DFT results

zinc-blende GaP, N(P) center, T_d configuration in charge state 0
functional: r²SCAN
⟨d(N–Ga)⟩ (defect N, 4 neighbors, 64-site cell, 1 k-point): 2.069 Å
total spin magnetic moment: 0 μ_B